Calculated properties

When Ta5Cr4Mo (space group P4/mmm) is calculated with PET-OMat-S (machine-learned potential), the modulus of rigidity (Hill average) is 62.15 GPa, the VRH-averaged elastic modulus E is 170.0 GPa, the elastic tensor component C11 is 337.9 GPa, the elastic tensor component C12 is 150.0 GPa, the elastic tensor component C13 is 151.7 GPa and the elastic tensor component C33 is 341.5 GPa. When Au6InSb (space group I4/mmm) is calculated with HSE06 hybrid DFT, the formation energy from the elements is -0.04 eV atom⁻¹. We ran DFT (PBEsol) on CoSnF6 (space group I4/m) (FM) (remark: doubtful: the run may have ended in a false, metastable or unconverged electronic or spin state) and found that its formation energy from the elements is -2.14 eV atom⁻¹. We ran PBE0 on Sc6TeO12 (space group R-3) (at 8 GPa) and found that its theoretical band gap Eg is 6.50 eV. When Ge2TiSiO8 (space group Pmmm) is calculated with r2SCAN meta-GGA, the electron effective mass m* is 0.96 m_0. When Ag6AsPO8 (space group R3) is calculated with DFT (PBEsol), the volume is 13.8 Å³ per atom. When Cd3HgS4 (space group Amm2) (-1.5% biaxial strain in the (010) plane) is calculated with DFT (PBEsol), the harmonic mean of the directional hole effective masses is 0.227 m_0, the median photon energy of the optical transitions is 4.881 eV, the elastic strain energy is 3.200 meV atom⁻¹ and the mean in-plane normal stress in the tension-positive convention is -1.214 GPa. We ran r2SCAN meta-GGA on U3RuRh2Sn3 (space group P-6) (+0.5% biaxial strain in the (0001) plane) and found that its total magnetic moment per atom is 0.71 μB/atom. When Y2BiO2 (space group I4/mmm) is calculated with r2SCAN meta-GGA, the volume is 20.2 Å³ per atom. When TaCoRh6 (space group P4/mmm) is calculated with SevenNet-l3i5 (machine-learned potential) (remark: without LO-TO splitting), the top zone-centre optical mode is 208 cm⁻¹. We ran DFT (PBEsol) on Ba2NdRuO6 (space group Fm-3m) and found that its volume is 14.5 Å³ per atom. When C4Si (space group R3m) is calculated with HSE06 hybrid DFT, the theoretical smallest direct gap is 4.365 eV.